According to HSE03, Nb3Mo3AgAl (space group R3) has a N(E) within ~0.4 eV of EF of 0.884 states/eV per atom. At the PBEsol level, the (11-20) surface of Ca3InO (space group P63/mmc) (10.2 Å film) shows a work function φ of 3.32 eV. At the r²SCAN level, the (110) surface of YZn2Ge2 (space group Cmcm) (7.8 Å film) shows a work function φ of 4.17 eV. According to LDA, a neutral nitrogen-site vacancy (V_N) (next to 2 Al and 3 Mg) in Mg3InAlN4 (space group Cc) (supercell size: 36 atoms, reference: pure elements) (remark: doubtful: it includes the strain energy of another functional's geometry) has a formation energy of 4.54 eV. At the r²SCAN+rVV10 level, a sheet of Sn2ZrF8 (space group C2/m) (2 layers) (remark: doubtful) shows a directionally averaged hole effective mass (harmonic mean) of 2.053 m_0. At the r²SCAN+D3(BJ) level, Ta3W3S6SbTe5 (space group Cm) (far pair) shows a N(E) within ~0.4 eV of EF of 0.473 states/eV per atom. According to HSE06, Cu substituting for Zn in CdZn2S2Te (space group Imm2) (25% Cu) has a calculated HOMO-LUMO energy gap ΔEHL of 0.000 eV. At the HSE06 level, Ta8Ru (110) (space group I4/mmm) (13.8-Å-thick slab) shows a calculated electronic band gap of 0.00 eV. According to PBEsol, Co2Pt (space group Pnma) has an average volume per atom of 12.2 Å^3/atom. At the HISS level, CaCdPH (11-20) (space group P63mc) (8.4-Å-thick slab) shows a calculated min. direct gap of 2.718 eV. At the HSE06 level, the (110) surface of AgBi2F8 (space group C2/m) (7.0 Å film) (remark: doubtful: it includes the strain energy of another functional's geometry) shows a surface energy γ of 0.20 J/m^2. According to PBEsol, Ti5CuAl4 (space group P4/mmm) has a min. optical phonon freq. at Γ (imag. as negative) of 82.42 1/cm. At the PBEsol level, a (110)-oriented film of MgZr2Pt (around 12 angstroms thick, outermost magnesium swapped out for cadmium) shows a work function φ of 4.01 eV. According to r²SCAN, Hf2Zn (100) (space group I4/mmm) (11.2-Å-thick slab) has a surface energy γ of 2.13 J/m^2. At the MS-PBEl level, Sr3Co2RhIr3Ge6 (space group F222) (remark: doubtful: it includes the strain energy of another functional's geometry) shows a formation energy per atom of -0.59 eV atom⁻¹. At the TASK level, MgY2F8 (001) (space group C2/m) (12.9-Å-thick slab) shows an ionisation energy of 8.31 eV. According to r²SCAN, substitutional hafnium on the scandium site (Hf_Sc) in Sc2CrSbO8 (space group Cmmm) (on 1 of 8 sublattice sites) has a total spin moment per cell of 5 Bohr magnetons and a largest on-site spin moment of 1.438 Bohr magnetons. At the LDA level, Cs2PbBr4 (100) (space group C2/m) (12.5-Å-thick slab) shows a CBM depth below vacuum of 2.80 eV. At the r²SCAN level, substitutional nitrogen on the carbon site (N_C) in La5Pb3C (space group P63/mcm) (on 1 of 4 sublattice sites) shows a substitution energy E_sub of -2.59 eV. At the PBEsol level, Se substituting for I in AgFeI4 (space group I-4) (12.5% Se) (remark: not the ground state) shows an a of 6.054 Å, a lattice constant c of 11.18 Å, a mean distance between the dopant and its 2 nearest neighbours of 2.365 Å and a relative variation of the volume per atom of -6.979 %. According to r²SCAN+SOC, Au6Zn8Ga (0001) (space group R-3) (10.7-Å-thick slab) has a surface energy γ of 1.08 J/m^2. At the r²SCAN level, ZrTa2N (space group P4/nmm) shows an average volume per atom of 15.4 Å^3/atom. At the r²SCAN level, NbMnAs (space group P-62m) (remark: not the ground state; doubtful; without LO-TO splitting) shows an ω_max(Γ) of 302 1/cm. At the HSE06 level, a neutral germanium-site vacancy (V_Ge) (9-fold site) in BaPd6Ge4 (space group P-6m2) (supercell size: 33 atoms, reference: pure elements) (remark: doubtful: it includes the strain energy of another functional's geometry) shows a formation energy of 1.96 eV.